DFT results

* 16-formula-unit rock-salt MgO supercell with 2 Al_Mg and 2 N_O, lowest arrangement found, stress-free, space group Fmmm, pseudocubic axes a ≤ b ≤ c, single domain at 0 K and fixed strain: r2SCAN+rVV10 with PBEsol's Born charges and ε∞ (remark: this method missed its lab check; r2SCAN+rVV10 misses the rise in permittivity seen in real (Be,Mg)O films) lowest principal static dielectric constant 11.6, principal static dielectric constant ε_2 (ε_1 ≤ ε_2 ≤ ε_3) 12.2, highest principal value of the static permittivity tensor 12.3
* perovskite-type SrTiO3 in which barium replaces 4 of the strontium atoms in 8 formula units, one quasi-random cell, (111) film clamped to the lattice of SrRuO3, space group Cc, pseudocubic axes a ≤ b ≤ c, single domain at 0 K and fixed strain: r2SCAN+rVV10 with PBEsol's Born charges and ε∞ (remark: this method missed its lab check; functionals disagree over twofold along one direction; for one orientation of the dopants; the cell is polar, so this may be a frozen ferroelectric's response; omits the quantum motion that keeps real SrTiO3 non-polar) lowest principal static dielectric constant 87.7, principal static dielectric constant ε_2 (ε_1 ≤ ε_2 ≤ ε_3) 144, highest principal value of the static permittivity tensor 146
* perovskite-type SrTiO3 in which neodymium replaces 3 of the strontium atoms and aluminum replaces 3 of the titanium atoms in 8 formula units, single quasirandom supercell, lattice fixed at its zero-stress parameters, P1 symmetry, a ≤ b ≤ c in pseudocubic notation, single-domain state at 0 K: DFT-LDA (remark: the same calculation in r2SCAN+rVV10 missed its lab check; the cell is polar, so this may be a frozen ferroelectric's response; omits the quantum motion that keeps real SrTiO3 non-polar) lowest principal static dielectric constant 38.7, principal static dielectric constant ε_2 (ε_1 ≤ ε_2 ≤ ε_3) 72.7, highest principal value of the static permittivity tensor 93.4
* perovskite modification of LaLuO3, single-domain Pnma film, (110) epitaxy, isotropic in-plane strain -2%, pseudocubic b ≥ a, lattice vectors held fixed, 0 K: GGA-PBEsol (remark: not checked against measurements) lowest principal static dielectric constant 26.1, principal static dielectric constant ε_2 (ε_1 ≤ ε_2 ≤ ε_3) 29.3, highest principal value of the static permittivity tensor 32.2
* ZnO:Be (rock salt, 4 Be_Zn in 16 f.u.), single quasirandom supercell, lattice fixed at its zero-stress parameters, P1 symmetry, a ≤ b ≤ c in pseudocubic notation, single-domain state at 0 K: r2SCAN+rVV10 with PBEsol's Born charges and ε∞ (remark: this method missed its lab check; the rock-salt cell is probably only metastable; the rock-salt cell is far from its ideal form; functionals give different forms of the rock-salt cell) lowest principal static dielectric constant 15.3, principal static dielectric constant ε_2 (ε_1 ≤ ε_2 ≤ ε_3) 22.5, highest principal value of the static permittivity tensor 35.7
* perovskite (BaZrO3)_8 cell with Mg occupying 1 and W occupying 1 of the Zr positions, lowest-energy configuration found, zero stress, SG C2/m, pseudocubic a ≤ b ≤ c, single-domain, 0 K, strain held fixed: DFT-LDA (remark: the same calculation in r2SCAN+rVV10 missed its lab check) lowest principal static dielectric constant 45.1, principal static dielectric constant ε_2 (ε_1 ≤ ε_2 ≤ ε_3) 69.4, highest principal value of the static permittivity tensor 79.3
* perovskite (SrZrO3)_8 cell with Mg occupying 1 and Nb occupying 2 of the Zr positions, lowest-energy configuration found, zero stress, SG P-1, pseudocubic a ≤ b ≤ c, single-domain, 0 K, strain held fixed: GGA-PBEsol (remark: the same calculation in r2SCAN+rVV10 missed its lab check) lowest principal static dielectric constant 39.9, principal static dielectric constant ε_2 (ε_1 ≤ ε_2 ≤ ε_3) 44.2, highest principal value of the static permittivity tensor 57.1